Computed values

| crystal | space group | case | theory | remark | work function φ [eV] |
|---|---|---|---|---|---|
| MnFe2F8 | I-42m | (101) surface, 8.7 Å film | PBEsol | not the ground state | 6.8 |
| monoclinic Pd₄AuSn | C2/m, no. 12 | (110) surface, film 14.2 angstroms in thickness | r2SCAN-L | - | 4.6 |
| monoclinic Co₂Pt | C2/m, no. 12 | (100) surface, film 7.7 angstroms in thickness | r²SCAN | - | 4.7 |
| rhombohedral NiSe (nickel selenide) | R-3m, no. 166 | sheet, 4-layer-thick film | r2SCAN+D3(BJ) | - | 4.8 |
| hexagonal La₃CrAl₃Ge₂ | P-62m, no. 189 | (10-10) surface, film 12.4 angstroms in thickness | HSE06 | - | 2.6 |
| tetragonal MgIrZn₂ | I-4m2, no. 119 | (100) surface, film 7.5 angstroms in thickness | PBEsol | - | 4.1 |
| Pd₈Au₃ | - | (100) film, approximately 8 Å thick, {510} in cubic notation, with platinum replacing the outermost palladium | r²SCAN | - | 5.2 |
| monoclinic AgTeI | C2/m, no. 12 | (010) surface, film 10.5 angstroms in thickness | PBEsol | - | 5.2 |
| tetragonal Sr₂Cu | I4/mmm, no. 139 | (100) surface, film 9.5 angstroms in thickness | HSE06 | - | 2.9 |
| trigonal LaSc₂NO₂ | P-3m1, no. 164 | (11-20) surface, film 9.7 angstroms in thickness | PBEsol | - | 2.5 |
| tetragonal Ba₄In₂O | I4₁/amd, no. 141 | (001) surface, film 22.8 angstroms in thickness | PBEsol | - | 2.6 |
| monoclinic Ca₃Al₂Ge₄ | C2/m, no. 12 | (110) surface, film 7.7 angstroms in thickness | PBEsol | - | 3.4 |
| rhombohedral Co₃Al₄ | R3m, no. 160 | (11-20) surface, film 5.4 angstroms in thickness | r²SCAN | doubtful | 4.2 |
| monoclinic Sr₃Pt₄Ge₂ | C2/m, no. 12 | (001) surface, film 8.5 angstroms in thickness | r²SCAN | - | 3.6 |
| Zr3C2N | P-3m1 | (10-10) surface, 11.4 Å film | PBEsol | - | 4.0 |
| hexagonal Pd₆SnTe₂ | P-62m, no. 189 | (10-10) surface, film 12.9 angstroms in thickness | HSE06 | - | 4.6 |
| tetragonal PdCuZnAl | P4mm, no. 99 | (110) surface, film 12.9 angstroms in thickness | HISS | - | 4.8 |
| AuIn2Sn2Sb | R-3m | (11-20) surface, 5.4 Å film | WC | - | 4.0 |
| orthorhombic ScZr₄In | Cmmm, no. 65 | (010) surface, film 21.2 angstroms in thickness | LDA | - | 3.5 |
| CoCrP2 | P21/m | (001) surface, 11.6 Å film | HSE06 | doubtful: the cells may be in different spin or electronic states, so their differences needn't come from the stated change | 5.5 |
| YNiSiN | P4/nmm | (100) surface, 5.4 Å film | HSE06 | - | 3.3 |
| HfAgZn | P-6m2 | (11-20) surface, 11.3 Å film | HSEsol+SOC | - | 4.5 |
| tetragonal YAg₈ | I4/mmm, no. 139 | (101) surface, film 7.6 angstroms in thickness | rev-vdW-DF2 | - | 4.2 |
| tetragonal HfTi₂C₃ | I4/mmm, no. 139 | (100) surface, film 9.4 angstroms in thickness | HSEsol | - | 3.6 |